1. Cu2Rh3CoMo2 in No. 21: r²SCAN-L (remark: doubtful: it includes the strain energy of another functional's geometry) energy of mixing from MoRh2Cu and MoCo2Cu in the I4/mmm structure 18.71 meV/atom